Calculated properties

| Formula | Space group | Case | Functional | Remark | Result |
|---|---|---|---|---|---|
| trigonal Al2InN3 | P-3m1, #164 | (10-10) surface plane, film 13.1 angstroms in thickness | PBEsol | doubtful: it includes the strain energy of another functional's geometry | surface energy per unit area 3.0 J/m^2 |
| orthorhombic TiNiGe2 | Pmn21, #31 | (100) surface plane, film 3.9 angstroms in thickness | LDA | doubtful: it includes the strain energy of another functional's geometry | surface energy per unit area 1.4 J/m^2 |
| Ga4AsSb3 | Amm2 | neutral As-on-Sb antisite (site 2 of 2), 32-atom cell | HSE06 | - | theoretical energy gap between occupied and unoccupied states 0.032 eV |
| HfTi2C3 | P-3m1 | neutral O interstitial, 24-atom cell | SCAN | - | electronic density of states near the Fermi level (within about 0.4 eV) 0.150 states/eV per atom |
| PdNiAlBi | Pmn21 | - | PBE | - | E_f -0.3 eV per atom |
| trigonal InAl2As3 | P3m1, #156 | (11-20) surface plane, film 6.2 angstroms in thickness | PBE | doubtful: it includes the strain energy of another functional's geometry | surface energy per unit area 0.6 J/m^2 |
| rhombohedral GeTiO3 | R-3, #148 | - | r2SCAN | doubtful: it includes the strain energy of another functional's geometry | E_f -2.5 eV per atom |
| hexagonal TaNbN2 | P-6m2, #187 | - | PBEsol | - | E_f -1.3 eV per atom |